DFT results

## RbFe2Te3 (Cmcm), transition: Néel
r2SCAN+rVV10 fit to orders, Monte Carlo results
T_N (fit to magnetic configurations): 323 K

## SrMn2Bi2 (#139), transition: Néel
r2SCAN+rVV10 fit to orders, Monte Carlo results
T_N (fit to magnetic configurations): 362 K

## CsFeF4 (#123)
r2SCAN+U fit to orders, Monte Carlo results
T_N (fit to magnetic configurations): 203 K
lab value: CsFeF4 (α): Néel temperature 160 K (magnetic susceptibility)

## TlMo2F7 (#225), transition: Néel
r2SCAN+U fit to orders, Monte Carlo results
T_N (fit to magnetic configurations): 244 K